DFT results

We ran rev-vdW-DF2 on cyclo[CH2CH2CH2CHCH2CH2CHCH] adsorbed on Ir(111) and found that its minimum adsorbate–surface C–Ir distance is 2.14 Å and its longest intra-adsorbate C-C bond length is 1.53 Å.